Simulation summary

When non-polar orthorhombic (Pbcn) HfO2 with La on 6.25% of the cation sites and compensating vacancies on 1.56% of the O sites, with the dopants filling adjacent cation planes in turn, normal to the polar phase's c axis (σ = 0, Hf30La2O63 supercell) is calculated with r²SCAN+rVV10, the mean atomic charge of La from Bader analysis is 2.14 e, the mean atomic charge of Hf from Bader analysis is 2.73 e and the mean atomic charge of O from Bader analysis is -1.37 e.
We ran r²SCAN+rVV10 on lanthanum-doped Hf0.75Zr0.25O2 in the polar Pca2_1 phase, La on 12.5% of cation sites with compensating V_O on 3.12% of O sites (cell and ions relaxed to zero stress, single Hf21Zr7La4O62 SQS cell) and found that its mean atomic charge of La from Bader analysis is 2.15 e, its mean atomic charge of Hf from Bader analysis is 2.72 e, its mean atomic charge of Zr from Bader analysis is 2.67 e and its mean atomic charge of O from Bader analysis is -1.36 e.
We ran r²SCAN+rVV10 on lanthanum-doped Hf0.5Zr0.5O2, antipolar orthorhombic phase (Pbca), 6.25% of cation sites doped, 1.56% of oxygen sites vacant as compensation (Hf15Zr15La2O63 SQS supercell, one configuration, matched to the polar phase's (001) plane at -2% biaxial strain, own lowest-energy orientation) and found that its mean atomic charge of La from Bader analysis is 2.14 e, its mean atomic charge of Hf from Bader analysis is 2.72 e, its mean atomic charge of Zr from Bader analysis is 2.68 e and its mean atomic charge of O from Bader analysis is -1.35 e.
We ran r²SCAN+rVV10 on tetragonal ZrO2 (P42/nmc) with cation sites 6.25% occupied by La and O sites 1.56% vacant for compensation and 3.12% vacant uncompensated (cell and ions relaxed to zero stress, single Zr30La2O61 SQS cell) and found that its mean atomic charge of La from Bader analysis is 2.15 e, its mean atomic charge of Zr from Bader analysis is 2.61 e and its mean atomic charge of O from Bader analysis is -1.36 e.
When lanthanum-doped ZrO2 in the polar Pca2_1 phase, La on 6.25% of cation sites with compensating V_O on 1.56% of O sites ((001)-oriented film at 0% biaxial strain, single Zr30La2O63 special quasirandom structure) is calculated with r²SCAN+rVV10, the mean atomic charge of La from Bader analysis is 2.14 e, the mean atomic charge of Zr from Bader analysis is 2.68 e and the mean atomic charge of O from Bader analysis is -1.35 e.
We ran r²SCAN+rVV10 on polar orthorhombic (Pca21) ZrO2 with La on 3.12% of the cation sites, Y on 3.12% of the cation sites and compensating vacancies on 1.56% of the O sites (stress-free, one quasi-random Zr30LaYO63 cell) and found that its mean atomic charge of La from Bader analysis is 2.12 e, its mean atomic charge of Zr from Bader analysis is 2.68 e, its mean atomic charge of Y from Bader analysis is 2.25 e and its mean atomic charge of O from Bader analysis is -1.35 e.
We ran r²SCAN+rVV10 on tetragonal (P42/nmc) HfO2 with La on 3.12% of the cation sites, Al on 3.12% of the cation sites and compensating vacancies on 1.56% of the O sites (stress-free, one quasi-random Hf30LaAlO63 cell) (remark: the tetragonal cell is distorted, and is tetragonal only on average) and found that its mean atomic charge of La from Bader analysis is 2.16 e, its mean atomic charge of Hf from Bader analysis is 2.73 e, its mean atomic charge of Al from Bader analysis is 2.59 e and its mean atomic charge of O from Bader analysis is -1.38 e.
When antipolar orthorhombic (Pbca) ZrO2 with La on 12.5% of the cation sites and compensating vacancies on 3.12% of the O sites, with the dopants clustered on neighbouring sites (σ = 0, Zr28La4O62 supercell) is calculated with r²SCAN+rVV10, the mean atomic charge of La from Bader analysis is 2.14 e, the mean atomic charge of Zr from Bader analysis is 2.68 e and the mean atomic charge of O from Bader analysis is -1.35 e.
We ran r²SCAN+rVV10 on antipolar HfO2 (orthorhombic, Pbca, No. 61) with cation-site occupancies of 6.25% La and 6.25% Gd and a compensating O-site vacancy fraction of 3.12% (cell and ions relaxed to zero stress, single Hf28La2Gd2O62 SQS cell) and found that its mean atomic charge of La from Bader analysis is 2.15 e, its mean atomic charge of Hf from Bader analysis is 2.72 e, its mean atomic charge of Gd from Bader analysis is 2.21 e and its mean atomic charge of O from Bader analysis is -1.37 e.
When antipolar ZrO2 (orthorhombic, Pbca, No. 61) with cation-site occupancies of 6.25% La and 3.12% Ge and a compensating O-site vacancy fraction of 1.56% (cell and ions relaxed to zero stress, single Zr29La2GeO63 SQS cell) is calculated with r²SCAN+rVV10, the mean atomic charge of La from Bader analysis is 2.14 e, the mean atomic charge of Zr from Bader analysis is 2.68 e, the mean atomic charge of Ge from Bader analysis is 2.49 e and the mean atomic charge of O from Bader analysis is -1.34 e.
When monoclinic ZrO2, space group P21/c, with La on 6.25% and Nb on 6.25% of cation sites (cell and ions relaxed to zero stress, single Zr28La2Nb2O64 SQS cell) is calculated with r²SCAN+rVV10, the mean atomic charge of La from Bader analysis is 2.14 e, the mean atomic charge of Zr from Bader analysis is 2.68 e, the mean atomic charge of Nb from Bader analysis is 2.87 e and the mean atomic charge of O from Bader analysis is -1.33 e.
When HfO2 in the monoclinic P21/c phase with cation-site fractions of 12.5% La and 6.25% Ge and a compensating O-site vacancy fraction of 3.12% (cell and ions relaxed to zero stress, single Hf26La4Ge2O62 SQS cell) is calculated with r²SCAN+rVV10 (remark: the monoclinic phase is strongly distorted), the mean atomic charge of La from Bader analysis is 2.15 e, the mean atomic charge of Hf from Bader analysis is 2.71 e, the mean atomic charge of Ge from Bader analysis is 2.49 e and the mean atomic charge of O from Bader analysis is -1.36 e.
When HfO2 in the monoclinic P21/c phase with cation-site fractions of 6.25% La and 6.25% Sc and a compensating O-site vacancy fraction of 3.12% (cell and ions relaxed to zero stress, single Hf28La2Sc2O62 SQS cell) is calculated with r²SCAN+rVV10, the mean atomic charge of La from Bader analysis is 2.15 e, the mean atomic charge of Hf from Bader analysis is 2.71 e, the mean atomic charge of Sc from Bader analysis is 2.11 e and the mean atomic charge of O from Bader analysis is -1.36 e.